Simulation summary

When a primary knock-on indium atom in ordered In0.5Ga0.5As (single 10.9 eV PKA trajectory in CuAu-ordered zinc blende, 144-atom cell, T = 0 K, struck atom bonded to 4 As, kick [1 0.68 -0.52] at 62° from the nearest bond, line passing 1.3 Å from the As atom 4.7 Å ahead) is calculated with r²SCAN molecular dynamics, the E_pot(t = 75.52 fs) − E_pot(perfect crystal) is 5.89 eV, the E_pot(t = 116.37 fs) − E_pot(perfect crystal) is 6.57 eV, the E_pot(t = 168.87 fs) − E_pot(perfect crystal) is 7.72 eV, the E_pot(t = 251.37 fs) − E_pot(perfect crystal) is 8.19 eV, the E_pot(t = 371.37 fs) − E_pot(perfect crystal) is 6.98 eV and the E_pot(t = 558.87 fs) − E_pot(perfect crystal) is 6.74 eV.
When a free-standing 2.98 nm thick (001) film of TiSi2 (Fddd) (with a the shortest axis and c the longest, 14 atomic layers, with 5.1 F atoms/nm² adsorbed in an ordered layer on the top face, 300 K, current along [1-10]) is calculated with PBEsol on rescaled r²SCAN geometries (remark: not checked against measurements), the ballistic conductance per unit width for a Fermi level shift of -0.2 eV is 20.2 G₀/nm, the ballistic conductance per unit width for a Fermi level shift of -0.1 eV is 19.5 G₀/nm, the ballistic conductance per unit width for a Fermi level shift of +0.1 eV is 16.3 G₀/nm and the ballistic conductance per unit width for a Fermi level shift of +0.2 eV is 16.5 G₀/nm.
We ran one-shot HSE06 on r²SCAN+rVV10 orbitals and geometries on a freestanding ZrO2 membrane with (101) faces and 6 cation layers, derived from the tetragonal P42/nmc polymorph (indexed on a 3.6 × 3.6 × 5.2 Å cell, with 2 H2O taken up on each face, doped with 1 Ti for Zr per 45 Å² cell, dopants in the outermost cation layer) (remark: the same calculation in r2SCAN+rVV10 missed its lab check) and found that its segregation energy ΔE_seg with respect to the slab's middle layers (negative values favour segregation) is -0.507 eV per Ti.
We ran HSE06 on r²SCAN geometries on an O atom (bonded to 2 Ga and 1 Zn; 2.94 Å from the defect) at an O vacancy (charge +2; the missing O was bonded to 1 In and 2 Ga; nearest metals Ga at 2.4 Å, In at 2.5 Å, Ga at 2.5 Å, Zn at 2.9 Å and Zn at 3.3 Å) in non-crystalline In–Ga–Zn oxide with [In]:[Ga]:[Zn] = 1:3:2 (remark: such values missed their lab check; a learned potential made the glass) and found that its nuclear quadrupole coupling constant C_Q of ¹⁷O is 6.73 MHz.